Simulation summary

Al_In point defect close to the interface of amorphous Al$_2$O$_3$ on amorphous In$_3$GaZn$_2$O$_8$ (at a depth of 6.6 Å in amorphous In$_3$GaZn$_2$O$_8$ from interface 1, 6-fold coordinated by O) was studied in HSE (remark: one site in one model; shallow levels aren't counted), where its Fermi-level-independent charge state in the band gap of amorphous In$_3$GaZn$_2$O$_8$ equals 0.00 e.
Within HISS, interstitial Li near the interface of amorphous HfO2 on amorphous In3GaZn2O8 (0.3 Å into the amorphous In3GaZn2O8 from interface 2, bonded to 4 O + 1 Zn at charge +1) (remark: one site in one model; shallow levels aren't counted) is found to have a Fermi-level-independent charge state in the band gap of amorphous In$_3$GaZn$_2$O$_8$ of 1 e.